{"formula": "isolated Ir atom on defective free-standing ML 1H-MoS2 (one V_S, upper S sublayer)", "xc": "r²SCAN+rVV10", "remark": "this method missed its lab check", "binding energy at the most stable site, relative to the free atom (positive = bound) [eV]": 5.43, "transition-state energy for penetration relative to the free atom [eV]": -1.16, "formation energy at the most stable site, referenced to bulk Ir [eV]": 2.15, "energy relative to bulk Ir at the transition state for passing through [eV]": 6.43, "energy of the most strongly bound site measured from the adatom state on the pristine sheet [eV]": -2.23, "energy change from an adatom on the pristine sheet to the transition state for crossing the sheet [eV]": 2.04}
{"formula": "wurtzite Al0.67Sc0.33N with Mg on 6.25% of the cation sites and compensating vacancies on 2.08% of the N sites", "case": "fully relaxed, single Al29Sc16Mg3N47 SQS", "xc": "HSE06 on r²SCAN+rVV10 geometries", "remark": "this method missed its lab check", "calculated E_gap (counting any defect levels) [eV]": 2.49}